Within r²SCAN, the (100) surface of La3RhC4 [C2/m] is found to have a work function of 2.48 eV.

Within r²SCAN, a (001) slab of Co₄NiPt₄ [C2/m] is found to have a work function of 5.02 eV.

Within PBEsol, a (213̄0) slab of CaRh₃Ga₂ [P6/mmm] is found to have a work function of 3.80 eV.

Within r²SCAN, the (100) surface of CeIr2 [Fd-3m] is found to have a work function of 3.50 eV.

Within r²SCAN, the (001) surface of La2NiRuGe2 [P-4m2] is found to have a work function of 2.03 eV.

The (102) surface of MgTaAl2 [P4/mmm] was studied in r²SCAN, where its work function equals 4.13 eV.

The (331) surface of YZrRh2 [Fm-3m] was studied in r²SCAN, where its work function equals 3.32 eV.

A (001) slab of Zr₂Si₃ [Pmmn] was studied in PBEsol, where its work function equals 5.28 eV.

Within LDA, a (113) slab of Ni₅AlP [P4/mmm] (without spin polarization) is found to have a work function of 5.18 eV.

Within PBEsol, a (112) slab of HfAl₂Ge [I4/mmm] is found to have a work function of 4.32 eV.

Within r²SCAN, a (001) slab of Mg₄Ag₃Tl [P4/mmm] (another cut of the same face) is found to have a work function of 4.02 eV.

Within r²SCAN, a (001) slab of Cr₂GeC (chromium germanium carbide) [Pmmn] is found to have a work function of 4.76 eV.